Calculated properties

OsO2Cl2 (I4/mmm), 2D sheet, N = 3 layers by r2SCAN+D3(BJ) (remark: doubtful) -> work function Φ 7.04 eV
Sr6Pt2Au (P-31m), (11-20) surface, 7.4 Å film by HISS -> work function Φ 2.56 eV
MgPdGa, thin (10-10)-oriented layer, thickness ≈ 8 Å, indices referred to the ordered cell, In substituted for the outermost Ga by MS0 -> work function Φ 4.23 eV
UIrSn(10-10) surface (P-62m), 18.9 Å slab by LDA -> work function Φ 3.50 eV
LiO2 (Pa-3), (001) surface, 4.8 Å film by r2SCAN+D4 -> work function Φ 5.60 eV
PtV2Te6, sheet by PBEsol -> work function Φ 4.85 eV
Ca2Cu3Ge (P63/mmc), (10-10) surface, 4.6 Å film by PBEsol -> work function Φ 2.75 eV
Ta2NbWRu2(100) surface (Cmmm), 4.4 Å slab by PBEsol -> work function Φ 4.45 eV
V2Fe (P-3m1), (10-10) surface, 14.0 Å film by PBEsol -> work function Φ 4.14 eV
TiMoC, thin (110)-oriented layer, approximately 8 Å thick, with Hf on the outermost Ti sites by MVS -> work function Φ 3.12 eV
YTiGe(100) surface (I4/mmm), 6.0 Å slab by PBEsol -> work function Φ 3.64 eV
BaMgPdAl (R3m), (11-20) surface, 11.2 Å film by PBEsol -> work function Φ 3.10 eV
Rb2Pt3S4(110) surface (Fmmm), 11.0 Å slab by HSE06 -> work function Φ 4.18 eV
Y3Cu2Al(110) surface (P4/mmm), 7.3 Å slab by PBEsol -> work function Φ 3.45 eV
CrB-type strontium monogermanide(001) surface, 18.6 Å slab by vdW-DF3-opt2 -> work function Φ 2.98 eV
Y2CoAl4Ge2 (I4/mmm), (001) surface, 9.7 Å film by LDA -> work function Φ 3.00 eV
MoSi2-type Au2Al(100) surface, 10.0 Å slab by r2SCAN+SOC -> work function Φ 4.63 eV
MgHf2Ir3(101) surface (P4/mmm), 9.0 Å slab by r2SCAN+SOC -> work function Φ 3.70 eV
RuCoCuAl(110) surface (F-43m), 4.1 Å slab by HISS (remark: doubtful) -> work function Φ 4.24 eV
BaPtAl2(11-20) surface (R3m), 10.9 Å slab by rMS-RPBEl -> work function Φ 2.79 eV
NiAl6(0001) surface (R-3), 11.2 Å slab by LDA -> work function Φ 4.18 eV
RhNiCuZn (F-43m), (110) surface, 8.2 Å film by LDA -> work function Φ 5.16 eV
Sc3Si (Pnma), (010) surface, 12.6 Å film by HSE06 -> work function Φ 3.23 eV
Ni6Zn2C(111) surface (Fm-3m), 12.5 Å slab by r2SCAN -> work function Φ 5.22 eV
BaMgAg, (001) film, about 9 Å thick (on the ordered crystal's own axes), with Eu for the outermost Ba by PBEsol -> work function Φ 2.70 eV
Cu3BiS4(110) surface (Pmn2_1), 9.9 Å slab by r2SCAN -> work function Φ 5.02 eV
Y3CuO(100) surface (Cmcm), 3.6 Å slab by PBEsol -> work function Φ 2.90 eV
MnFeCoNi(11-20) surface (P3m1), 6.1 Å slab by PBEsol (remark: doubtful: the cells may differ in a second way, such as a distortion that only some of them made, so their differences needn't come from the stated change) -> work function Φ 4.14 eV
La3Rh2CuIn3 (P-62m), (10-10) surface, 19.5 Å film by HSE06 -> work function Φ 2.61 eV
scandium monosulfide(11-20) surface (P6_3/mmc), 7.2 Å slab by BEEF-vdW -> work function Φ 3.35 eV
Hf2ZrSe4Te2 (Cm), 2D sheet, N = 2 layers by rev-vdW-DF2 -> work function Φ 5.10 eV
ScAlGe (Cmcm), (100) surface, 9.8 Å film by mBEEF -> work function Φ 4.01 eV